Computed values

formula; symmetry; case; theory; remark; result; observed
alpha-SnO; P4/nmm; sheet, 4 layers; r2SCAN+D3(BJ); -; calculated E_g^dir 2.041 eV; bulk SnO (P4/nmm): smallest direct gap = 2.27 eV
NaCl-type ScSe; -; (001)-oriented surface, 5.4 Å slab; DFT (PBEsol); -; work function φ 3.5 eV; -
FeB4; #58; (010)-oriented surface, 5.3 Å slab; DFT (PBEsol); -; "near-Fermi-level density of states (DOS, window half-width ≈ 0.2 eV) 0.434 states/eV per atom; spin polarisation in the vicinity of the Fermi level -30.02 %; largest on-site spin moment 0.531 μB"; -
In3Al2As3Sb2; Cm; neutral In interstitial, 30-atom cell, from the pure elements; DFT (PBE); -; defect formation enthalpy ΔH_f 2.0 eV; -
Zn3S2Se; #156; (11-20)-oriented surface, 5.8 Å slab; PBE+D3; -; EA 3.5 eV; -
CdZn4Se5; #160; (11-20)-oriented surface, 6.2 Å slab; rev-vdW-DF2; doubtful: it includes the strain energy of another functional's geometry; surface energy σ 0.5 J/m^2; -
C40 NbSi2; -; (0001)-oriented surface, 6.6 Å slab; DFT (PBE); -; near-Fermi-level density of states (DOS, window half-width ≈ 0.2 eV) 0.931 states/eV per atom; -
Ge2N2O; -; slab model of the (110) surface, ~9 Å thick, outermost N replaced by P; HSEsol; -; ionization energy 6.1 eV; -
Al6As3Sb2P; Cm; -; MACE-MPA-0+D3(BJ) (machine-learned potential); -; "shear modulus (VRH average) 32.87 GPa; E_VRH 86.67 GPa; highest Γ-point phonon frequency of the simulation cell 407.8 cm⁻¹; ΔH_mix relative to Al2AsSb (R3m) and Al2AsP (R3m) -1.268 meV/atom"; -
WMo2; #164; (10-10)-oriented surface, 7.6 Å slab; DFT (LDA); -; near-Fermi-level density of states (DOS, window half-width ≈ 0.2 eV) 0.871 states/eV per atom; -
In3GaP4; P-43m; -; MACE-MPA-0 (machine-learned potential); -; bulk modulus B_0 70 GPa; -
wurtzite ZnS; P63mc; (11-20) surface, 3.8 Å film; PBEsol+D3(BJ); -; calculated E_g^dir 3.147 eV; bulk ZnS (2H, P63mc): band gap = 3.91 eV (2 K, gap at Gamma)
Heusler TiCo2Sn; Fm-3m; (110) surface, 8.5 Å film; DFT (r2SCAN); doubtful: it includes the strain energy of another functional's geometry; surface energy σ 2.0 J/m^2; -
Zn2TiO4; #91; Ga_Zn center (4-fold site), 1 in every 8 substituted; hybrid DFT (HSE06); doubtful; "calculated largest gap near E_F 2.884 eV; total spin moment m_s of the cell 0.998 μB; largest on-site spin moment 0.437 μB"; undoped Zn2TiO4 (cubic inverse spinel, Fd-3m): optical gap = 3.44 eV (direct Tauc plot, phase assigned within multiphase powder, diffuse reflectance Tauc plot)
In2Ga2BAlAs6; #8; -; PET-MAD-S 1.6 (machine-learned potential); -; E_f -0.3 eV/atom; -
Ru; #225; Fe_Ru center, 1 in every 27 substituted; DFT (PBEsol); -; "cell length a 3.759 Å; ⟨d⟩ from the doped site to its 12 NNs 2.651 Å; ΔV/V (per-atom volumes) -0.580 %"; -